{"compound": "CuAl5", "space_group": "No. 47", "system": "(110) face, 9.0-Å-thick slab", "method": "DFT (PBEsol)", "work function [eV]": 3.94}
{"compound": "FePd2Zn", "space_group": "P4/mmm", "method": "DFT (PBEsol)", "lowest zone-centre optic mode frequency (negative when imaginary) [cm-1]": 110.3}
{"compound": "La2RhSi3", "space_group": "P6/mmm", "system": "neutral Rh vacancy, 24-atom cell", "method": "DFT (PBEsol)", "density of electronic states g(E) within roughly 0.4 eV on either side of the Fermi level [states/eV per atom]": 0.484}
{"compound": "6R-TaSe2", "space_group": "No. 160", "system": "Si dopant on a Se site (site 3 of 4), 1-in-16 replacement", "method": "rVV10", "density of electronic states g(E) within roughly 0.4 eV on either side of the Fermi level [states/eV per atom]": 0.506}
{"compound": "In2S3", "space_group": "No. 44", "system": "(110) face, 11.2-Å-thick slab", "method": "r2SCAN meta-GGA", "specific surface energy [J/m2]": 0.45}
{"compound": "Cs4Ca4AsPSb2", "space_group": "No. 107", "method": "PET-OMat-S (machine-learned potential)", "E_f [eV atom⁻¹]": -0.82}
{"compound": "Be3CdZn2Te6", "space_group": "No. 156", "system": "As dopant on a Te site (site 2 of 6), 1-in-24 replacement", "method": "r2SCAN+rVV10", "remark": "doubtful: it includes the strain energy of another functional's geometry", "ΔE_sub [eV]": 0.93}
{"compound": "In8N3Sb5", "space_group": "Cm", "method": "SOGGA", "density of electronic states g(E) within roughly 0.4 eV on either side of the Fermi level [states/eV per atom]": 0.236}
{"compound": "MgTi2C", "space_group": "No. 160", "system": "(11-20) face, 4.6-Å-thick slab", "method": "DFT (PBEsol)", "specific surface energy [J/m2]": 2.20}
{"compound": "PbC4O4", "space_group": "No. 141", "system": "neutral interstitial O, supercell of 36 atoms", "method": "DFT (PBEsol)", "total spin moment per cell [Bohr magnetons]": 2, "largest local magnetic moment (spin contribution) [Bohr magnetons]": 1.320}
{"compound": "CuIn2Se3Cl", "space_group": "No. 8", "system": "(010) face, 4.1-Å-thick slab", "method": "HSE06 hybrid DFT", "computed minimum vertical band gap [eV]": 1.772}
{"compound": "BaGa4O7", "space_group": "No. 176", "method": "HISS", "elastic stiffness c33 [GPa]": 299.5, "elastic stiffness c44 [GPa]": 69.69, "Poisson's ratio from the Hill-averaged bulk and shear moduli": 0.297, "longitudinal sound velocity vl (polycrystalline) [km/s]": 6.742, "S-wave velocity of the polycrystalline material [km/s]": 3.626, "Debye temperature ΘD from the average sound velocity [K]": 518.5}
{"compound": "MgZn5SeTe5", "space_group": "No. 156", "system": "neutral interstitial Zn, supercell of 36 atoms", "method": "PBE0-1/3", "computed widest gap in the density of states around EF [eV]": 2.837, "computed gap between the highest occupied and lowest unoccupied levels [eV]": 2.837}
{"compound": "Y2Fe3Al", "space_group": "No. 166", "method": "DFT (PBEsol)", "density of electronic states g(E) within roughly 0.4 eV on either side of the Fermi level [states/eV per atom]": 1.001, "degree of spin polarisation around EF [%]": -25.02, "largest local magnetic moment (spin contribution) [Bohr magnetons]": 1.568}
{"compound": "Ga3AlAsSb3", "space_group": "No. 25", "system": "Si dopant on a Ga site (next to 4 Sb), 1-in-12 replacement", "method": "PET-MAD-S 1.6+D3(BJ) (machine-learned potential)", "ΔE_sub [eV]": 0.85}
{"compound": "CaNi4O8", "space_group": "No. 166", "system": "Au dopant on a Ni site (site 1 of 2), 1-in-8 replacement", "method": "DFT-LDA", "density of electronic states g(E) within roughly 0.4 eV on either side of the Fermi level [states/eV per atom]": 0.504, "degree of spin polarisation around EF [%]": 31.55, "total spin moment per cell [Bohr magnetons]": 4.448, "largest local magnetic moment (spin contribution) [Bohr magnetons]": 1.189}
{"compound": "Sc3ZnGa3Ge2", "space_group": "No. 189", "method": "r2SCAN meta-GGA", "V/N [Å3/atom]": 17.6}
{"compound": "TiCu3", "space_group": "Pmmn", "method": "PET-OMAD-S (machine-learned potential)", "V/N [Å3/atom]": 12.4}
{"compound": "Ge2Bi2S5", "space_group": "No. 164", "method": "r2SCAN+rVV10", "a-axis length [Å]": 3.924, "lattice parameter c [Å]": 15.66, "crystal density [g/cc]": 5.752, "nearest-neighbor distance averaged over all atoms [Å]": 2.712, "average spacing between neighboring layers [Å]": 15.66}
{"compound": "beta-NaFeO2-type LiInS2", "system": "(100) face, 10.3-Å-thick slab", "method": "HSE06 hybrid DFT", "specific surface energy [J/m2]": 0.53}
{"compound": "RuNi", "space_group": "No. 156", "system": "(11-20) face, 5.3-Å-thick slab", "method": "HISS", "remark": "doubtful: it includes the strain energy of another functional's geometry", "specific surface energy [J/m2]": 1.14}
{"compound": "UReB3", "space_group": "No. 194", "system": "La dopant on a U site, 1-in-6 replacement", "method": "r2SCAN+SOC", "density of electronic states g(E) within roughly 0.4 eV on either side of the Fermi level [states/eV per atom]": 0.510}
{"compound": "MgZn3Si2O8", "space_group": "No. 44", "system": "neutral vacant O site (next to 1 Mg, 2 Si and 1 Zn), supercell of 28 atoms", "method": "GW (G0W0@r2SCAN)", "computed widest gap in the density of states around EF [eV]": 3.681, "computed gap between the highest occupied and lowest unoccupied levels [eV]": 3.681}
{"compound": "Sc2CF2", "space_group": "No. 164", "method": "HSE06+D3", "computed widest gap in the density of states around EF [eV]": 1.905, "computed gap between the highest occupied and lowest unoccupied levels [eV]": 1.905}